At the r2SCAN+rVV10 level, the reaction N2H4 → NH2* + NH2* (dissociative adsorption) on bare Al(111) surface (in-plane supercell area 1.10 nm²) (remark: a structure isn't fully relaxed) shows a N-N distance at the transition state (a bond that the reaction breaks) of 1.75 Å and a lower bound on the transition state's imaginary frequency of 704 cm-1.